DFT results

We ran HSE06 on the (001) surface of NiAl12 (Im-3) (11.2 Å film) and found that its calculated energy gap is 0.00 eV.